DFT results

zinc-blende indium arsenide (F4̄3m), point defect Bᵢ by DD-RSH-CAM => distance between B and its nearest neighbor As in the +1 charge state 1.84 Å